DFT results

Within PBEsol, tetragonal MgCo₄Ge₆ in I4̄2m, #121 is found to have a density of states within about 0.4 eV of the Fermi level of 0.350 states/eV per atom.
Within r2SCAN+D3(BJ), SnPtS3Se in Cm is found to have a volume of 22 Å³ per atom.
Within HSE06, Zn replacing In (Zn_In) in tetragonal MgSc₂In in P4/mmm, #123 (1 in 8) is found to have a density of states within about 0.4 eV of the Fermi level of 0.553 states/eV per atom.
The (112̄0) surface of rhombohedral InGa₄NAs₄ in R3m, #160 (7.8 Å film) was studied in r2SCAN, where its electron affinity equals 4.2 eV.
hexagonal Co₃Ni in P6₃/mmc, #194 was studied in HISS (remark: doubtful: the cells may be in different spin or electronic states, so their differences needn't come from the stated change), where its magnetic moment equals 1.5 μB per atom.
The (100) surface of tetragonal CaNiGe in P4/nmm, #129 (12.4 Å film) was studied in HISS, where its work function equals 3.3 eV.
Within r2SCAN, a neutral La antisite on the Mg site (La_Mg) in tetragonal MgLa₂YO in P4/mmm, #123 (40-atom cell) is found to have a mean outward shift of the defect site's first shell of neighbours of 0.010 Å and a largest shift of a host atom of 0.039 Å.
The (112̄0) surface of rhombohedral BaAu₃Si in R3m, #160 (10.1 Å film) was studied in PBEsol (remark: doubtful: the cells may differ in a second way, such as a distortion that only some of them made, so their differences needn't come from the stated change), where its density of states within about 0.2 eV of the Fermi level equals 0.515 states/eV per atom.